Task: estimate the B2GP-PLYP-D3(BJ)//ωB97X-D3(BJ) result for dissociative electron attachment to gas-phase ZrCl2I yielding ZrCl2⁻ + I (remark: not checked against measurements; includes a large, rough spin-orbit shift).
Answer: 0 K thermochemical limit for the reaction 2.43 eV

Task: estimate the ωB97M-V/SMD//B3LYP-D4 with 12 explicit outer waters result for [WO2(C2H4O2)(OH)2(H2O)](aq) (octahedral, singlet, ligand bound by 1 carboxyl O, protonated at carboxyl O; ligand, in any protonation state: acetate).
Answer: Σq_IAO(outer H2O) 0.17 e

Task: estimate the DD-RSH-CAM result for the point defect C(O) in hexagonal La2O3 (at the 1a Wyckoff position with 6 La + 6 O neighbours, average distance 2.94 Å) (remark: a further charge may be stable).
Answer: highest thermodynamically stable charge state 6 e and lowest charge state that is stable -2 e

Task: estimate the r²SCAN result for sulfur solute at the Σ7 CSL symmetric tilt boundary (321)[-111] in fcc copper (1 solute atom per 0.96 nm²) (remark: this method missed its lab check).
Answer: segregation energy at the most stable site, relative to a substitutional site in bulk Cu (negative = favorable segregation) -1.09 eV

Q: What does HSE06 on r²SCAN geometries give for an H atom (neighbours In at 1.80 Å (which has 4 O); nearest O at 2.85 and 2.94 Å) at an O vacancy holding one H (charge 0; as H on metal; the missing O was bonded to 3 In; nearest metals In at 2.1 Å, In at 2.5 Å, In at 2.5 Å, In at 3.3 Å and In at 3.6 Å) in amorphous In2O3 (remark: a learned potential made the glass; it may ionize in a larger cell; this form is never the stable one in HSE06)?
A: The s-like net spin within the atom's PAW radius is 0.007 electrons.

Task: estimate the HSE06 ΔSCF on r²SCAN+rVV10 geometries result for a C atom (bonded to 3 H and C) of gaseous iodoethane (EtI) (isolated molecule).
Answer: vacuum-referenced C 1s core-level binding energy calibrated against one experimental peak 291.10 eV and C 1s XPS peak shift in binding energy, referenced to C with 4 bonded H neighbours in CH4 vapour 0.26 eV

Task: estimate the HSE06-D3(BJ)//r²SCAN+rVV10 result for the etch reaction NiCl2(s) + 2 HI(g) → NiI2(g) + 2 HCl(g) of bulk solid phase of NiCl2 in R-3m (remark: only r2SCAN+rVV10 has a lab check's verdict).
Answer: energy of the overall reaction per atom removed 2.08 eV

Q: What does scalar-relativistic MP2 give for a pair of neutral F and Ge atoms in vacuum (state: lowest found, energy reference: free atoms) (remark: not checked against measurements)?
A: The interaction energy at a separation of 0.45 Å is 783.9 eV, the interaction energy at a separation of 0.5 Å is 572.7 eV, the interaction energy at a separation of 0.6 Å is 325.2 eV, the interaction energy at a separation of 0.7 Å is 195.7 eV, the interaction energy at a separation of 0.8 Å is 117.3 eV and the interaction energy at a separation of 0.9 Å is 66.82 eV.

Q: What does LAK ΔSCF on r²SCAN geometries give for a Hf atom (bonded to 7 O at 2.08 to 2.26 Å; 5.5 Å into the monoclinic HfO2(010) from the electrode's outer plane) in a stack of TiN(001)/m-HfO2(010)/TiN(001) (+7.5 O/nm²) (remark: atoms' shifts narrowly missed their lab check; one small model of the interface; the shift's zero is unsure by a few tenths of an eV; the frozen core made Hf's shifts 21% too large in test molecules)?
A: The Hf 4f BE shift (reference: mean peak position in monoclinic HfO2(010), 3–5.5 Å from the metal) is 0.24 eV.

Q: What does scalar-relativistic r²SCAN give for a pair of neutral Ru and Bi atoms in vacuum (lowest electronic state found, positive when Bi carries the partial positive charge)?
A: The dipole moment at a separation of 0.9 Å is 1.41 D, the dipole moment at a separation of 1 Å is 0.99 D, the dipole moment at a separation of 1.1 Å is 0.98 D, the dipole moment at a separation of 1.2 Å is 1.08 D, the dipole moment at a separation of 1.3 Å is 0.95 D and the dipole moment at a separation of 1.4 Å is 1.50 D.

Q: What does r²SCAN give for cobalt impurity atoms dissolved in hexagonal Ru in P63/mmc, no. 194 (remark: this method missed its lab check on differences between solutes)?
A: The equilibrium activation energy for diffusion by the vacancy mechanism, relative to its most stable site is 4.71 eV.

Task: estimate the rev-vdW-DF2 result for a 5-atom Pd cluster on bare α-Al2O3(0001) (unreacted with the surface) (remark: the same calculation in r2SCAN+rVV10 missed its lab check; the flat form isn't level).
Answer: energy of the heaped or upright form less the flat-lying form -0.16 eV

Task: estimate the r²SCAN with semicore states result for an O atom (bonded to 1 Ga and 3 Zn at 1.89 to 2.11 Å) in amorphous In-Ga-Zn oxide (In:Ga:Zn = 3:1:2) (defect-free, quenched sample 6) (remark: such values missed their lab check; a learned potential made the glass).
Answer: nuclear quadrupole coupling constant C_Q of ¹⁷O -1.92 MHz

Task: estimate the r²SCAN result for a Ga atom (bonded to 4 O and 1 H; to 5 O without the defect; 1.83 Å from the defect) at an O vacancy holding one H (charge +1; as H on metal; the missing O was bonded to 1 In, 1 Ga and 1 Zn; nearest metals Zn at 1.9 Å, Ga at 2.0 Å, In at 2.2 Å, Ga at 2.6 Å and Ga at 2.9 Å) in a-InGaZnO4 (remark: not checked against measurements; a learned potential made the glass; without the cell's charged background, about 0.2 eV higher per unit of positive charge; with the core hole its sign may differ).
Answer: ΔEB(Ga 1s, initial state) with respect to the pristine-film Ga average 0.42 eV and defect-induced initial-state shift in the Ga 1s binding energy of the same atom 0.42 eV

Task: estimate the PBE0-D3(BJ)/SMD//B3LYP-D4 result for H2SO4-induced splitting of Si(OSiH3)F2-OSiH3 (SiO2 model cluster) at its Si–O bond under aqueous conditions (3 extra explicit H2O, [preassociated etchant] = 1 M, associative mechanism) (remark: this method missed its lab check).
Answer: ΔGRC relative to isolated reactants (T = 25 °C) 37.0 kJ/mol, ΔG‡(TS1) vs. separated reactants (Si–O formation, 25 °C) 64.4 kJ/mol, relative Gibbs energy of intermediate 1 (adduct, 25 °C, separated reactants = 0) 58.1 kJ/mol, second-intermediate free energy referenced to the free reactants (adduct, 25 °C) 73.5 kJ/mol and relative free energy of the product complex (PC) at 25 °C, with the sum of the isolated reactants set to zero 53.4 kJ/mol

Task: estimate the ωB97M-V/SMD//B3LYP-D4 result for the Ge–H bond-breaking reaction between the HF2⁻ anion and the Ge model cluster Ge(GeH3)F2-H with water as solvent (associative pathway, 3 additional explicit waters, etchant concentration 1 mol/L) (remark: this method missed its lab check; no saddle was found, so a constrained structure stands in for it).
Answer: electronic energy of transition state 1 (germanium–fluorine bond formation) referenced to the infinitely separated reactants -23.5 kJ/mol

Q: What does B2GP-PLYP-D3(BJ)//ωB97X-D3(BJ) give for the gas-phase dissociative electron attachment e⁻ + C6H5I → C6H4I⁻ (SMILES Ic1[c]cccc1) + H (parent molecule: iodobenzene) (remark: not checked against measurements)?
A: The 0 K thermochemical limit for the reaction is 2.99 eV.

Q: What does ωB97M-V//ωB97X-D3(BJ) give for dissociative electron attachment to gas-phase SiOF yielding SiF⁻ + O (remark: not checked against measurements)?
A: The 0 K thermochemical limit for the reaction is 4.85 eV.

Task: estimate the PBE0-D3(BJ) result for the gas-phase reaction Ir(iPr-amd)3 → Ir(iPr-amd)2 + iPr-amd (iPr-amd: N,N'-diisopropylacetamidinato) (remark: not checked against measurements).
Answer: bond dissociation enthalpy at 298 K 293.8 kJ/mol and ΔS_rxn at 298 K and 1 bar 261 J/(mol K)

Task: estimate the r²SCAN+rVV10 result for a C atom (bonded to 3 H and N; one of 2 alike) of intact adsorbed SiMe3(NMe2) on clean W(110) surface (0.88 nm⁻² coverage).
Answer: minimum C–H bond length 1.09 Å, maximum bond distance r_max(C–H) 1.11 Å, d(C–N) 1.48 Å and vertical offset Δz from the highest non-H atom of the pre-adsorption surface 2.9 Å

Q: What does RPBE//r²SCAN+rVV10 give for the reaction O-SiH(NMe2)2* + H2O2 → O-Si(NMe2)2(OH)* + H2O (oxidant's insertion; following O-H* + SiH(NMe2)3 → O-SiH(NMe2)2* + HNMe2; the grafted Si is bonded to one O of the surface) on α-cristobalite SiO2(101) with 4.9 single silanols per nm² (1.63 nm² cell) (remark: not checked against measurements)?
A: The activation energy with respect to the adsorbed reactant is 0.67 eV, the energy of the transition state above the separated reactants is 0.50 eV and the reverse barrier from the adsorbed products is 5.11 eV.

Task: estimate the r²SCAN result for an O atom (bonded to 2 In and 1 Ga; 3.32 Å from the defect) at interstitial H (charge +1; as a hydroxyl; nearest metals Zn at 2.3 Å, Ga at 2.4 Å, Ga at 2.7 Å, Zn at 2.9 Å and Zn at 3.1 Å) in amorphous multicomponent oxide with In, Ga and Zn cations in a mole ratio of 1:1:2 (remark: such values missed their lab check; a learned potential made the glass; includes a lasting rearrangement of the glass).
Answer: nuclear quadrupole coupling constant C_Q of ¹⁷O 4.99 MHz and electric field gradient asymmetry parameter 0.23

Task: estimate the ωB97M-V/SMD//B3LYP-D4 with no outer waters result for the exchange reaction H4SiO4 + [TeO(OH)5]⁻ ⇌ H2O + [TeO(H3SiO4)(OH)4]⁻ in aq. solution (ligand, in any protonation state: silicate) (remark: not checked against measurements, and ωB97M-V/SMD's mean absolute error on binding constants is 8.1 log units).
Answer: base-10 logarithm of the equilibrium constant at 25 °C 2.7 and standard Gibbs free energy of reaction at 25 °C -15.3 kJ/mol

Q: What does r²SCAN+rVV10 give for AsH3 on 4H-polytype SiC(0001) whose top Si atoms each carry one OH (associative (non-dissociative) adsorption at 1.02 nm⁻²) (remark: an idealized termination)?
A: The shortest non-bonded adsorbate As to surface O distance is 3.21 Å and the largest Δd(As-H) on adsorption is 0.003 Å.

Q: What does ωB97M-V//ωB97X-D3(BJ) give for the splitting of a free PF4 molecule into neutral PF3 and F fragments (remark: not checked against measurements)?
A: The bond dissociation energy (BDE) at 0 K is 2.30 eV.

Task: estimate the detailed balance with unit sticking on r²SCAN+rVV10//rev-vdW-DF2 result for SiBr4 adsorbed on the Si-terminated TiSi(210) surface (b < c < a) (remark: the same calculation in rev-vdW-DF2 missed its lab check on binding energies).
Answer: desorption rate constant at 200 °C, log10(k/s⁻¹) 9.0, desorption rate constant at 300 °C, log10(k/s⁻¹) 10.2 and desorption rate constant at 400 °C, log10(k/s⁻¹) 11.1

Task: estimate the r²SCAN result for F interstitial in 2:1:3 (In:Ga:Zn) amorphous In-Ga-Zn oxide (total charge -1, fluoride configuration, first shell of F: Zn/In/In at 2.13/2.36/2.45 Å) (remark: a learned potential made the glass).
Answer: highest local vibrational mode frequency of the defect (harmonic, frozen host) 282 cm^-1 and Bader charge of that F -0.82 e

Q: What does RPBE ΔSCF on r²SCAN+rVV10 geometries give for an N atom (bonded to H and 2 Si) of intact adsorbed SiMe3(NHSiMe3) on clean Rh(111) surface (1.01 nm⁻² coverage) (remark: its lab check passed, but had no case like this; at best metastable, as a reacted form is lower)?
A: The Fermi-referenced N 1s XPS binding energy calibrated to a single measured peak is 397.23 eV.

Q: What does a mean-field microkinetic model on r²SCAN+rVV10//rev-vdW-DF2 (worse than guessing on published processes) give for thermal ALD of Ir on Ir(111) from Ir(cod)Cp, then HI, then H2 (doses: 10 Pa for 2 s then 100 Pa for 10 s then 100 Pa for 10 s, with 5 s purges, cod: 1,5-cyclooctadiene) (remark: this model missed its lab check; the model has no sink for the precursor's carbon, so any that stays limits growth; self-limited growth)?
A: The net growth per cycle of iridium at a deposition temperature of 400 °C is 1.3 atoms/nm².

Task: estimate the ωB97M-V//PBE0-D3(BJ) result for the gas-phase reaction SiH2F2 → SiHF2 + H (remark: not checked against measurements).
Answer: ΔHr(T = 298 K) 403.8 kJ/mol

Q: What does DFT-LDA give for tetragonal P42/nmc HfO2 co-doped with Sc on 6.25% of cation sites and F on 3.12% of anion sites (relaxed lattice parameters and positions (zero stress), one Hf30Sc2O62F2 SQS, no configurational averaging) (remark: the same calculation in r2SCAN+rVV10 missed its lab check)?
A: The relative energy with respect to the ferroelectric Pca2_1 phase is 67.4 meV per formula unit.

Task: estimate the r²SCAN-D4//ωB97X-D3(BJ) result for the gas-phase ion-pair formation e⁻ + MoO2Cl2(NMe3) → MoO2Cl2⁻ + NMe3⁺ + e⁻ (remark: not checked against measurements).
Answer: 0 K thermochemical limit for the reaction 5.91 eV